Calculated properties

At the r2SCAN on HSE06 geometries level, Hf on Si's site next to Hf on Si's site in beta-Si3N4 in P63/m (charge -1, spin 1/2, about C1 symmetry, nucleus: Si with 4 N at 1.66 to 1.74 Å, 3.06 Å from the atom with the most spin) shows a net unpaired spin inside the atomic Voronoi polyhedron of 0.011 electrons.

At the r2SCAN ΔSCF on r2SCAN+rVV10 geometries level, a C atom (bonded to 3 F and C; C-F 1.33 to 1.35 Å, C-C 1.55 Å) of intact adsorbed hexafluoroacetylacetone (enol) on bare (010)-oriented β-Ga2O3 surface (coverage = 0.73/nm2) (remark: not checked against measurements; the surface is metastable, as it has a lower form; at best metastable, as a reacted form is lower; a bond of the surface opens) shows a C 1s core-level shift (CLS) referenced to C in gas-phase hfacH bound to 3 F and C with bond lengths to heavy atoms of 1.32, 1.34, 1.35 and 1.54 Å of -0.97 eV, an initial-state part of the C 1s shift (relative to C bonded to 3 F and C in gaseous Hhfac, 1.32, 1.34, 1.35 and 1.54 Å from its heavy neighbours) of 0.08 eV and a final-state (screening) part of the C 1s shift (relative to C bonded to 3 F and C in gaseous Hhfac, 1.32, 1.34, 1.35 and 1.54 Å from its heavy neighbours) of -1.05 eV.

According to r2SCAN on r2SCAN+rVV10 geometries, a surface Ga atom (bonded to 3 N, and to N of the adsorbate; 1.8 Å below the adsorbate-free surface's top heavy atom) beside the adsorbed product of the step NH2* + N2H4 → NHNH2* + NH3 on GaN(10-10), with one NH2 on each top Ga and one H on each top N (coverage 1.01 per nm²) (remark: the product may have lower forms) has a net Bader charge of the gallium atom in the ground state of 1.64 e and a Bader charge of Ga with the core hole (hole charge included) of 1.97 e.

According to ωB97X-D3(BJ), the transition state of the gas-phase protolysis Ni(dmap)2 + N2H4 → Ni(NH2NH)(dmap) + Hdmap (singlet path; Hdmap: 1-dimethylamino-2-propanol, dmap: 1-dimethylamino-2-propoxide) (remark: spin-contaminated) has an absolute value of the imaginary frequency of 729 1/cm and a sum of Hirshfeld atomic charges Σq over the fragment from reactant 1 of 0.04 e.

According to r2SCAN+rVV10, the band of the symmetric Si-Cl stretch of Cl bonded to Si (mixed with the Si-Si stretch of SiH bonded to two Cl and Si; one mode per cell) at the reacting site after the step SiHCl3(g) → SiHCl2* + Cl* (at the two atoms of one dimer (bare Si and bare Si)) on Si (001) (2×1 phase, Cl-capped elsewhere) (slab model with a cell area of 2.4 nm²) (remark: the product may have lower forms) has an average length of the stretching bonds of 2.037 angstrom, a Cartesian interatomic force constant along the bond of 15.7 eV/Å² and a band composition (share of the assigned motion) of 65 %.

According to PBEsol on rescaled r2SCAN geometries, the V_Ta–I complex in TaN in P-62m, no. 189 (most favorable of the nonequivalent Ta sites, I surrounded by 3 N and 1 Ta, counting the cost of creating the vacancy, I supplied by HI with H2 evolution, Ta chemical potential from its elemental phase) (remark: not checked against measurements) has an E_sol (no ZPE) of 7.31 eV and a heat of solution with the ZPE correction calculated in r2SCAN of 7.33 eV.

At the r2SCAN ΔSCF on r2SCAN+rVV10 geometries level, a surface Zn atom (bonded to O and 2 F, and to N of the adsorbate; 0.2 Å below the adsorbate-free surface's top heavy atom) beside intact adsorbed pyridine on fluorinated wurtzite ZnO(10-10) (F coverage 11.9 nm⁻²) (coverage = 0.75/nm2) (remark: its lab check passed, but had no case like this; the surface is metastable, as it has a lower form; a bond of the surface opens) shows a Zn 2p3/2 CLS relative to the substrate component of 0.42 eV, an initial-state term of ΔEB(Zn 2p3/2) relative to the substrate line of -0.26 eV and a final-state term of ΔEB(Zn 2p3/2) relative to the substrate peak of 0.68 eV.

At the r2SCAN level, interstitial H next to Y at the Ca position in alpha-CaF2 (charge 0, C4v symmetry, local vibrational mode: the 3rd highest of 3, mostly of atoms other than the defect's H) (remark: may lie within the host's longitudinal optical band) shows a ν_harm of 454 1/cm.

According to HSE06, interstitial K diffusion in zircon (ZrSiO4) (path: the lowest for long-range travel along one line, charge +1) (remark: not checked against measurements) has an Em of 0.03 eV, a migration volume (positive if pressure raises the barrier) of 0.7 Å^3, a biaxial strain sensitivity of the activation energy for migration, (001) plane, tension positive of -19 meV/% and a slope of the hopping barrier versus tensile strain for uniaxial loading along [100] of -9 meV/%.

At the PBE0-D3(BJ)//ωB97X-D3(BJ) level, the gas-phase dissociative ionization e⁻ + TePhCl → TeCl⁺ + Ph + 2 e⁻ (remark: not checked against measurements) shows a thermodynamic energy threshold E_thr at 0 K of 11.50 eV.

At the rev-vdW-DF2 level, the reaction Zr(CH3)* + H* → Zr* + CH4* on Al-terminated D023-ZrAl3(110) (remark: the saddle is only one stage's, and another may be higher; DFT didn't follow the whole path) shows a Zr–C distance in the transition state, breaking bond of 2.29 angstrom, a C···H distance in the TS geometry (bond making) of 1.58 angstrom, an imaginary frequency of the transition state (magnitude, rigid slab) of 1021 1/cm, a Bader charge on the adsorbate in the transition state (net) of 0.31 e and a zero-point energy correction to the forward activation energy of 0.03 eV.

According to r2SCAN, interstitial P in IrO2 in P42/mnm, no. 136 (most stable site, P next to 3 O, host Ir displaced off the lattice sites) has a d_min(P-O) of 1.55 angstrom and a P–vacancy distance (vacancy on the nearest ideal Ir site) of 0.80 angstrom.

At the rev-vdW-DF2 level, IrF6 adsorbed on Si-terminated IrSi(011) (axes b < a < c) precovered with 7.6 CH3 per nm² (1.57 nm² cell) (remark: this method missed its lab check on clean surfaces; the layer rearranges into a higher form than its reference, and a lower one may exist; it may split as it lands) shows a ΔE_ads relative to the clean surface (positive = weaker adsorption) of 1.42 eV.

According to r2SCAN, a Ga atom (bonded to 4 O; 3.92 Å from the defect) at an O vacancy holding one H (charge +1; as H on metal; the missing O was bonded to 1 In and 2 Ga; nearest metals Ga at 1.7 Å, In at 2.2 Å, Ga at 2.4 Å, In at 3.2 Å and Ga at 3.6 Å) in amorphous In-Ga oxide (In:Ga = 1:2) (remark: such values missed their lab check; a learned potential made the glass) has a ⁷¹Ga QCC (C_Q) of 18.4 MHz and a quadrupolar asymmetry parameter ηQ of 0.69.

According to transition-state theory with Eckart tunneling on PBE0-D3(BJ)//ωB97X-D3(BJ), the gas-phase reaction Pt(acac)2 + NH2 → Pt(CH3C(O)CHC(CH2)O)(acac) + NH3 (acac: acetylacetonate) (remark: not checked against measurements) has a decadic logarithm of the reaction rate constant in cm³ per molecule per second at 100 °C in the high-pressure limit of -13.9, a decadic logarithm of the reaction rate constant in cm³ per molecule per second at 200 °C in the high-pressure limit of -13.7, a decadic logarithm of the reaction rate constant in cm³ per molecule per second at 300 °C in the high-pressure limit of -13.5 and a decadic logarithm of the reaction rate constant in cm³ per molecule per second at 400 °C in the high-pressure limit of -13.4.

At the r2SCAN level, O on P's site next to P on In's site in zinc-blende InP in F-43m (charge +3) shows a P Bader charge (one atom, 1.4 Å from the defect center) of 1.24 e, a P Bader charge (mean of 3 atoms, 3.0 Å from defect centre) of -0.58 e, an In Bader charge (mean of 3 atoms, 3.5 Å from defect centre) of 0.82 e, an In Bader charge (mean of 6 atoms, 4.3 Å from defect centre) of 0.84 e and an In Bader charge (mean of 2 atoms, 5.3 Å from defect centre) of 0.83 e.

According to G0W0@ωB97X-D3(BJ)//ωB97X-D3(BJ), gaseous SiMe3(hfac) (name: (hexafluoroacetylacetonato)trimethylsilane) has a binding energy of occupied level 13, counted from the highest, with levels of like energy grouped of 15.5 eV, a binding energy of occupied level 14, counted from the highest, with levels of like energy grouped of 15.8 eV, a binding energy of occupied level 15, counted from the highest, with levels of like energy grouped of 16.1 eV, a binding energy of occupied level 16, counted from the highest, with levels of like energy grouped of 16.4 eV, a binding energy of occupied level 17, counted from the highest, with levels of like energy grouped of 17.1 eV and a binding energy of occupied level 18, counted from the highest, with levels of like energy grouped of 17.2 eV.

At the r2SCAN+rVV10 level, the band of the skeletal bend at N bonded to two C and two Mo (mixed with the skeletal bend at Mo bonded to 10 Mo and N; one mode per cell) at the reacting site after the step SiH3(NiPr2) → SiH3* + NiPr2* on pristine Mo(110) (slab model with a cell area of 1.1 nm²) (remark: the product may have lower forms) shows a band composition (share of the assigned motion) of 52 %.

At the PBEsol level, a Janus monolayer of SnS-type SiGeS2 with the SiS half above and the GeS half below (PE phase, fully optimized cell) (remark: not checked against measurements; the gap closes away from the polar form, so it's sensitive to the k-mesh) shows an energy measured from that of the polar phase of 106.79 meV per 4-atom cell.

According to r2SCAN+rVV10, Au on Ge's site in alpha-GeSe in Pnma has a d_min(Au–Se), q = 0 of 2.43 angstrom, a Δr(Au) from the lattice site, q = 0 of 0.90 angstrom, a d_min(Au–Se), q = -1 of 2.45 angstrom, a Δr(Au) from the lattice site, q = -1 of 0.92 angstrom, a d_min(Au–Ge), q = -3 of 2.45 angstrom and a Δr(Au) from the lattice site, q = -3 of 0.83 angstrom.

According to r2SCAN, an O atom (bonded to 1 Ga and 2 Zn; 3.00 Å from the defect) at interstitial H (charge -1; as a hydroxyl; nearest metals Ga at 2.5 Å, Zn at 2.5 Å, Zn at 2.5 Å, Ga at 3.0 Å and Ga at 3.0 Å) in amorphous ternary oxide containing gallium and zinc in a mole ratio of 2 to 1 (remark: such values missed their lab check; a learned potential made the glass; metals trap two of the electrons; includes a lasting rearrangement of the glass) has a C_Q(¹⁷O) of -4.37 MHz and a quadrupolar asymmetry parameter ηQ of 0.84.

At the optB88-vdW//rev-vdW-DF2 level, SiI2CH2CHCH2 on the mixed cobalt/silicon-terminated CoSi2 (110) surface (remark: the same calculation in rev-vdW-DF2 missed its lab check; some starts fell apart, so it may be short-lived) shows a ΔE_form (ref. CH4(g), SiH4(g), HI(g), H2(g)) of -1.06 eV.

According to DD-PBE0 on HSE06 geometries, Si at the Al position next to Si at the Al position in theta-Al2O3 (charge -1, spin 1/2, on the Al site with 4 O at a mean 1.77 Å and the Al site with 6 O at a mean 1.93 Å, about Cs symmetry, nucleus: Al with 6 O at 1.84 to 1.98 Å, 3.23 Å from the atom with the most spin, mean of 2 alike) (remark: this charge is never the stable one; the isotropic part lacks core polarization) has a ²⁷Al isotropic hyperfine coupling constant of 39.5 MHz and an axial part b of the aluminum-27 hyperfine interaction (A∥ = A_iso + 2b) of 2.62 MHz.

According to r2SCAN+rVV10, a single Na adatom supported on a WSe2 monolayer sheet has a shortest adatom–Se bond length at the global-minimum site of 2.91 angstrom, an adsorption height at the most stable site, measured from the clean surface's topmost atom of 2.21 angstrom, a Bader charge at the lowest-energy site of 0.77 e and an adatom local spin magnetic moment, magnitude, by Hirshfeld analysis at the energetically most favourable site of 0.17 μB.

At the LAK on r2SCAN geometries level, a Ga atom (bonded to 5 O; 3.32 Å from the defect) at an O vacancy (charge +2; the missing O was bonded to 4 In; nearest metals In at 2.3 Å, In at 2.4 Å, In at 2.4 Å, Zn at 2.8 Å and In at 3.3 Å) in In-Ga-Zn oxide (amorphous, 1:1:2 metal atomic ratio) (remark: such values missed their lab check; a learned potential made the glass; includes a lasting rearrangement of the glass) shows a ⁷¹Ga QCC (C_Q) of 16.8 MHz.

According to PBEsol on r2SCAN geometries, Zr at the Au position in AuAl2 in Fm-3m, no. 225 (remark: not checked against measurements) has a defect formation energy of dissolved Zr, chemical potentials fixed by bulk Zr and bulk Au of 3.48 eV.

According to r2SCAN+rVV10, magnesium-doped Hf0.25Zr0.75O2 in the polar Pca2_1 phase, Mg on 3.12% of cation sites with compensating V_O on 1.56% of O sites (fully relaxed, single Zr24Hf7MgO63 SQS) (remark: not checked against measurements) has a bulk modulus (Voigt–Reuss–Hill average) of 209 GPa and a modulus of rigidity (Hill average) of 105 GPa.

At the harmonic transition-state theory on r2SCAN+rVV10//rev-vdW-DF2 level, the elementary step H2O* → OH* + H* on C2H5-covered Ru(10-15) with 5.9 preadsorbed C2H5 per nm² (periodic surface cell of 1.35 square nanometres) (remark: the same calculation in rev-vdW-DF2 missed its lab check on clean surfaces' barriers; the layer has a lower arrangement that the search missed; the search may have missed a lower arrangement of the layer) shows a log₁₀ of the forward rate constant kf (s⁻¹) at 200 °C of 7.7, a log₁₀ of the forward rate constant kf (s⁻¹) at 300 °C of 8.4 and a log₁₀ of the forward rate constant kf (s⁻¹) at 400 °C of 8.9.

According to r2SCAN + one-dimensional multiphonon theory with HSE06 coupling, C on O's site next to interstitial H in HfZrO4 in Pc (on the O site with 2 Hf + 1 Zr neighbours at a mean 2.11 Å, net spin 1 μB at charge +2 and 0 μB at charge +1, in a metastable form at charge +1) (remark: it has rearranged away from the named sites; one charge is never the lowest (negative U); other routes probably dominate; such values missed their lab check badly, and real capture can be far faster) has a direct multiphonon electron capture cross-section at 300 K, charge state +2 of 1e-21 cm².

According to ωB97M-V//ωB97X-D3(BJ), the homogeneous gas reaction in which Sn(CH3)Cl and Al(CH3)3 swap ligands to yield Sn(CH3)2 and Al(CH3)2Cl (remark: not checked against measurements) has an enthalpy change of the reaction at 298 K of -8.8 kJ/mol, a free enthalpy of reaction ΔrG at 100 °C and 1 bar of -9.5 kJ/mol, a free enthalpy of reaction ΔrG at 200 °C and 1 bar of -9.7 kJ/mol, a free enthalpy of reaction ΔrG at 300 °C and 1 bar of -9.8 kJ/mol and a free enthalpy of reaction ΔrG at 400 °C and 1 bar of -10.0 kJ/mol.

According to PBEsol, polar orthorhombic (Pca21) Hf0.5Zr0.5O2 with Y on 6.25% of the cation sites and Ta on 6.25% of the cation sites ((001) film, 0% biaxial strain, Hf14Zr14Y2Ta2O64 SQS cell, homogeneous polarization switching via Pbcm with O crossing the cation planes) (remark: the same calculation in r2SCAN+rVV10 missed its lab check; real films switch at far lower fields) has an intrinsic Ec from the steepest slope of the path (forward) of 16.6 MV/cm and an intrinsic coercive field from max. dE/dP along the path, backward switching of 16.8 MV/cm.

At the harmonic transition-state theory on rev-vdW-DF2 level, the reaction MoO(OH)* + H* → MoO* + H2O* on Si-terminated hexagonal MoSi2(10-11) (remark: this method missed its lab check on barriers; the saddle is only one stage's, and another may be higher; the barrier may be far too high, as the path may not begin at the reactant's lowest pose; DFT didn't follow the whole path) shows a log10(kf/s⁻¹) at 200 °C, per site at unit coverages of -7.1, a log10(kf/s⁻¹) at 300 °C, per site at unit coverages of -3.5, a log10(kf/s⁻¹) at 400 °C, per site at unit coverages of -0.9 and a log10 kb (s⁻¹ per site, unit coverages) at 300 °C of 9.0.